DFT results

When FeThCl6 (C2/c) is calculated with r²SCAN+U+rVV10, the average Bader volume of Fe is 10.9 Å³, the average Bader volume of Th is 20.1 Å³ and the average Bader volume of Cl is 31.8 Å³.
When BaMgPd₂In₄ (Amm2, no. 38) is calculated with r²SCAN, the average Bader volume of Ba is 25.1 Å³, the average Bader volume of Mg is 9.4 Å³, the average Bader volume of Pd is 25.5 Å³ and the average Bader volume of In is 25.9 Å³.
When Th6BCl15 (Im-3m) is calculated with r²SCAN+rVV10, the average Bader volume of Th is 22.3 Å³, the average Bader volume of B is 20.4 Å³ and the average Bader volume of Cl is 33.1 Å³.
When K₂Ba(NO₂)₄ (C2/m, no. 12) is calculated with r²SCAN, the average Bader volume of K is 19.7 Å³, the average Bader volume of Ba is 24.1 Å³, the average Bader volume of N is 10.4 Å³ and the average Bader volume of O is 15.3 Å³.